DFT results

[HSE06+BSE] C2F2O4Xe in C2/m, 6 GPa: binding energy of the lowest direct exciton = 3.022 eV, energy of the lowest bright exciton = 2.827 eV
[AM05] LiO2Ta in P3m1, P3m1-type order, 38% pairs of dissimilar atoms (remark: doubtful: it includes the strain energy of another functional's geometry): energy relative to the P63/mmc order = 297.2 meV/atom
[HSE06 hybrid DFT] Na2BeGeAs2 in P3m1: calculated band gap = 1.62 eV
[r2SCAN meta-GGA] PSe5Zr4 in C2/m, biaxially strained by +2.4% in the (001) plane: density of states within about 0.2 eV of the Fermi level = 0.369 states/eV per atom, energy relative to the unstrained cell = 12.95 meV/atom, mean in-plane stress, positive in tension = 3.523 GPa
[r2SCAN meta-GGA] Ag2Se2SiTe2Zn in C2, -2% strain applied along the [100] axis: mean electron mass = 0.11 electron masses
[OFR2] Si in Pm-3n: calculated band gap = 0.00 eV [measured: Si (Fd-3m): band gap 1.11 eV (300 K)]
[DFT (PBEsol)] Cd3In in Pm-3m, biaxially strained by +2.4% in the (001) plane: volume = 22.6 Å³ per atom
[LAK] Al7As4Sb3 in R3, +1.6% strain applied along the [0001] axis: mean electron mass = 0.35 electron masses
[DSH] Ca2F2Se in P-3m1: calculated smallest direct gap = 5.074 eV
[r2SCAN meta-GGA] MgPd5Sn in P4/mmm: lattice constant a = 3.996 Å, lattice constant c = 7.406 Å, density = 9.481 g/cm³, mean distance to the nearest neighbour = 2.697 Å
[r2SCAN meta-GGA] ordered Mg0.125Hg0.875S0.5Se0.5 in P3m1, +2.4% (11-20) biaxial strain, out-of-plane dimension fixed: mean distance to the nearest neighbour = 2.632 Å, shortest distance from Se to its first shell of neighbours = 2.646 Å, longest distance from Se to its first shell of neighbours = 2.747 Å
[rev-vdW-DF2] Mo3PtS4Te4 in P2/m: density of states within about 0.4 eV of the Fermi level = 0.447 states/eV per atom